DFT results

Within optB88-vdW, the Zr$_\text{V}$ defect in L12 VCo$_3$ (on 1 of 8 sublattice sites) is found to have an electronic density of states near the Fermi level (within about 0.4 eV) of 1.075 states/eV per atom.
Within MS0, the W$_\text{Nb}$ defect (next to 8 Mn and 6 Nb) in Nb$_3$Mn$_2$Ru in P4/mmm, #123 (on 1 of 12 sublattice sites) is found to have an electronic density of states near the Fermi level (within about 0.4 eV) of 0.644 states/eV per atom.
Within DFT-PBEsol, YbPd$_2$Pt in P4/mmm, #123 is found to have an electronic density of states near the Fermi level (within about 0.4 eV) of 4.512 states/eV per atom, an isotropic shear modulus μ (Hill approximation) of 60.73 GPa, a VRH Young's modulus of 161.4 GPa, an energy of mixing ΔE$_{mix}$ (reference states: YbPt$_3$ and YbPd$_3$, both in space group Pm$\bar{3}$m) of -6.699 meV per atom, a ν$_H$ of 0.329 and a longitudinal acoustic velocity (polycrystalline average) of 4.029 km s⁻¹.
The V$_\text{Al}^{0}$ defect (12-fold site) in TiRhAl$_5$ in P4/mmm, #123 (28-site supercell) was studied in rVV10, where its electronic density of states near the Fermi level (within about 0.4 eV) equals 0.394 states/eV per atom.
Within DFT-PBEsol, AgAu$_3$In$_8$ in P422, #89 (remark: doubtful) is found to have an electronic density of states near the Fermi level (within about 0.4 eV) of 0.338 states/eV per atom.
Within DFT-HSE06, the W$_\text{Ta}^{0}$ defect (site 2 of 3) in Ta$_5$W$_3$ in P4/mmm, #123 (32-site supercell) is found to have an electronic density of states near the Fermi level (within about 0.4 eV) of 0.730 states/eV per atom.
Au$_3$Sn$_2$Bi in P2$_1$/m, #11 was studied in DFT-r2SCAN, where its electronic density of states near the Fermi level (within about 0.4 eV) equals 0.413 states/eV per atom.
Sc$_2$Al$_3$InTe$_8$ in C2/m, #12 was studied in DFT-r2SCAN, where its electronic density of states near the Fermi level (within about 0.4 eV) equals 0.366 states/eV per atom and its energy of mixing ΔE$_{mix}$ (reference states: ScIn$_2$Te$_4$ and ScAl$_2$Te$_4$, both in space group Imma) equals 0.807 meV per atom.